Crystal; Space group; Case; Method; Result
AlIr2V3O12; Imm2; temperature: 300, grain: 50; Boltzmann equation in r2SCAN+U; mean width of the phonons, as a share of their frequency, at 300 K by the Boltzmann equation in r2SCAN+U 0.91 %
calcite-type CrBO3; -; temperature: 300; Boltzmann equation in r2SCAN+U; "mean width of the phonons, as a share of their frequency, at 300 K by the Boltzmann equation in r2SCAN+U 0.53 %; share of the lattice thermal conductivity that is tunnelling between modes at 300 K by the Boltzmann equation in r2SCAN+U 0.71 %"